Computed values

Compound & Space group & Case & Method & Remark & Result \\
\hline
Pb2CdO2I2 & C2/m & sheet, 1 layer & DFT (LDA) & - & electron band mass 0.36 m₀ \\
GaAl2P3 & P3m1 & neutral vacant P site (VP) (next to 1 Al and 3 Ga), relative to the pure elements, supercell of 24 atoms & PBEsol+D3 & doubtful: it includes the strain energy of another functional's geometry & E_f 3.39 eV \\
Se2S & C2 & I at the S position (IS), 1/18 substitution & HSE06+D3(BJ) & - & theoretical largest spacing between adjacent energy levels near the Fermi level 1.241 eV; theoretical energy gap between occupied and unoccupied states 0.000 eV \\
CaTi2WO8 & C2/m & (010) surface, 9.6 Å film & HSEsol+SOC & - & IP 8.03 eV \\
MgBi2O6 & P4_2/mnm & Ga at the Mg position (GaMg), 1/4 substitution & PBEsol+D3 & doubtful: it includes the strain energy of another functional's geometry & energy of substitution 0.73 eV \\
V2FeGa & Ama2 & (110)-oriented surface, 9.3-Å-thick slab & PET-OMat-S (machine-learned potential) & - & surface energy σ 2.22 J m⁻² \\
TaWCr4 & F-43m & neutral vacant Cr site (VCr), supercell of 24 atoms & DFT-r2SCAN & - & near-Fermi-level density of states (DOS, window half-width ≈ 0.4 eV) 0.978 states/eV per atom \\
ordered SrSe0.75Te0.25 & I4/mmm & - & DFT-HSE06 & - & ΔH_f -2.16 eV/atom \\
YPd2Sb & P63/mmc & (10-10) surface, 11.7 Å film & optB88-vdW & - & near-Fermi-level density of states (DOS, window half-width ≈ 0.2 eV) 0.631 states/eV per atom \\
Hf5Pd3 & P4/mmm & - & HLE17 & - & near-Fermi-level density of states (DOS, window half-width ≈ 0.4 eV) 0.868 states/eV per atom \\
MgHg2Te3 & Imm2 & (010)-oriented surface, 20.6-Å-thick slab & DFT-HSE06 & - & surface energy σ 0.13 J m⁻² \\
SrAl2P2 & P6_3/mmc & Pb at the Al position (PbAl), 1/12 substitution & DFT-PBEsol & doubtful & total spin moment per cell 0.249 μB; maximum atom-resolved spin moment 0.017 μB \\